First-principles data

r2SCAN run on wurtzite AlN, (O_N + Zn_Al) complex, charge 0, atom: Al with 1 O at 1.87 Å and 3 N at 1.87 to 1.88 Å, 1.9 Å from the defect finished: ground-state partial charge on aluminum from Bader analysis = 2.43 e, Al Bader charge variation ΔQ with respect to the perfect lattice = 0.02 e